First-principles data

Formula  Space group  Theory  Bulk modulus [GPa]
Ga2SiS  I-42d  r2SCAN+rVV10  71
lithium hexafluoromanganate(IV) (Li2MnF6)  P42/mnm, #136  r2SCAN+U  59
Sc5GeTe4  R-3m, #166  r2SCAN+rVV10  71
stannic sulfate (Sn(SO4)2)  C2/c, #15  r2SCAN+rVV10  17
CaNdAl3O7  Cmm2  DFT-r2SCAN  122
Ba4Fe2S4I5  I4/m, #87  DFT-r2SCAN  28
SrBiSb  P21/m  r2SCAN+rVV10  35
AgCd2GaSe4  Cm, #8  r2SCAN+rVV10  51
Pd5Se2  C2/c  DFT-r2SCAN  128
Sr2CaTeO6  P21/c, #14  DFT-r2SCAN  121
MgAl2GeN4  I-42m, #121  r2SCAN+rVV10  191
ZnPdF6  R-3  r2SCAN+rVV10  52